DFT results

When Mg2Ir2Ga3 (space group C2/m) (+1.2% biaxial strain in the (001) plane) is calculated with DFT (PBEsol), the density of states within about 0.2 eV of the Fermi level is 0.391 states/eV per atom and the mean in-plane stress, positive in tension is 1.603 GPa. We ran r2SCAN meta-GGA on InAl<sub>3</sub>N<sub>2</sub>As<sub>2</sub> (space group Cm, no. 8) (at 3 GPa) (remark: doubtful: the average over energy may be far from the value at the Fermi level itself, and can even change the other way) and found that its density of states within about 0.2 eV of the Fermi level is 0.039 states/eV per atom. When ScGaSi2 (space group P-3m1) is calculated with r2SCAN+SOC, the density of states within about 0.2 eV of the Fermi level is 0.279 states/eV per atom. We ran r2SCAN meta-GGA on the scandium iridium titanium silicide ScIrTiSi<sub>2</sub> (space group C2/m, no. 12) and found that its density of states within about 0.2 eV of the Fermi level is 0.423 states/eV per atom. When the palladium gold phosphide PdAuP<sub>2</sub> (space group P-3m1, no. 164) (at 2 GPa) is calculated with HSE06 hybrid DFT, the density of states within about 0.2 eV of the Fermi level is 0.315 states/eV per atom and the mean Fermi velocity is 7.822 10⁵ m/s. We ran r2SCAN meta-GGA on SnSeTe (space group C2/m, no. 12) (+1% biaxial strain in the (100) plane, other dimensions held) (remark: doubtful: the average over energy may be far from the value at the Fermi level itself, and can even change the other way) and found that its density of states within about 0.2 eV of the Fermi level is 0.383 states/eV per atom. When the Sc-Ta-Fe compound Sc<sub>2</sub>TaFe (space group Imm2, no. 44) is calculated with HSE06 hybrid DFT, the density of states within about 0.2 eV of the Fermi level is 0.390 states/eV per atom, the mean Fermi velocity is 4.416 10⁵ m/s, the shear modulus (Hill average) is 81.29 GPa, the Young's modulus (Hill average) is 198.2 GPa, the Poisson's ratio (Hill average) is 0.219 and the longitudinal speed of sound in a polycrystal is 5.490 km/s. When the Au-Ag-Sn compound AuAg<sub>2</sub>Sn<sub>2</sub> (space group Pmma, no. 51) is calculated with DFT-LDA, the density of states within about 0.2 eV of the Fermi level is 0.364 states/eV per atom. When the Sr-Au-Cu compound Sr<sub>4</sub>AuCu<sub>3</sub> (space group Pmm2, no. 25) is calculated with DFT (PBEsol), the density of states within about 0.2 eV of the Fermi level is 0.536 states/eV per atom. We ran BEEF-vdW on the titanium telluride Ti<sub>3</sub>Te<sub>4</sub> (space group C2/m, no. 12) (on the lattice of Ga3Te4) and found that its density of states within about 0.2 eV of the Fermi level is 0.779 states/eV per atom, its spin polarisation near the Fermi level is 93.66 % and its largest spin moment on one atom is 1.321 μB. When the Ca-In compound CaIn<sub>3</sub> (space group Pm-3m, no. 221) is calculated with MS2 (remark: doubtful), the density of states within about 0.2 eV of the Fermi level is 0.477 states/eV per atom and the mean Fermi velocity is 8.332 10⁵ m/s. When WPt6Ga (space group P4/mmm) is calculated with mBEEF, the density of states within about 0.2 eV of the Fermi level is 0.677 states/eV per atom. We ran HSEsol on the vanadium carbide V<sub>2</sub>C (space group P-3m1, no. 164) and found that its density of states within about 0.2 eV of the Fermi level is 0.301 states/eV per atom. When the La-Ni-Zn compound La<sub>2</sub>NiZn<sub>3</sub> (space group Pmm2, no. 25) is calculated with rMS-RPBEl, the density of states within about 0.2 eV of the Fermi level is 0.802 states/eV per atom. When the Pd-Au-In compound Pd<sub>2</sub>AuIn (space group P4/mmm, no. 123) is calculated with DFT-LDA, the density of states within about 0.2 eV of the Fermi level is 0.170 states/eV per atom and the mean Fermi velocity is 6.552 10⁵ m/s. We ran DFT (PBEsol) on the lanthanum titanium oxide LaTiO<sub>3</sub> (space group Imma, no. 74) (on the lattice of LaGaO3) and found that its density of states within about 0.2 eV of the Fermi level is 0.438 states/eV per atom. We ran r2SCAN+D3(BJ) on TaSn<sub>2</sub>SSe<sub>5</sub> (space group P3m1, no. 156) and found that its density of states within about 0.2 eV of the Fermi level is 0.266 states/eV per atom. We ran TPSS on the Hf-Mn-Co-Rh compound HfMnCoRh (space group F-43m, no. 216) (+1% uniaxial strain along [001]) and found that its density of states within about 0.2 eV of the Fermi level is 0.396 states/eV per atom, its mean Fermi velocity is 3.797 10⁵ m/s, its spin polarisation near the Fermi level is 56.73 % and its largest spin moment on one atom is 3.607 μB. We ran DFT-LDA on CrMoAs2 (space group Pmc21) (at 8 GPa) and found that its density of states within about 0.2 eV of the Fermi level is 0.819 states/eV per atom. We ran MS2 on the Pd-Ag-Cu-In compound Pd<sub>2</sub>AgCu<sub>2</sub>In (space group P-6m2, no. 187) and found that its density of states within about 0.2 eV of the Fermi level is 0.358 states/eV per atom. When A15 Mo<sub>3</sub>Si (space group Pm-3n, no. 223) (-1.5% biaxial strain in the (001) plane) is calculated with DFT-LDA (remark: doubtful), the density of states within about 0.2 eV of the Fermi level is 0.493 states/eV per atom. When the iron titanium sulfide FeTi<sub>2</sub>S<sub>4</sub> (space group C2/m, no. 12) (at 2 GPa) is calculated with DFT (PBEsol), the density of states within about 0.2 eV of the Fermi level is 0.541 states/eV per atom. We ran DFT (PBEsol) on the Fe-Ni compound Fe<sub>7</sub>Ni<sub>2</sub> (space group P-31m, no. 162) (remark: doubtful: the cell isn't fully relaxed) and found that its density of states within about 0.2 eV of the Fermi level is 1.532 states/eV per atom, its spin polarisation near the Fermi level is 8.98 % and its largest spin moment on one atom is 1.926 μB. We ran r2SCAN+rVV10 on C2CaCoCr (space group #119) and found that its density of states within about 0.2 eV of the Fermi level is 0.372 states/eV per atom, its spin polarisation near the Fermi level is 10.37 % and its largest spin moment on one atom is 1.519 μB.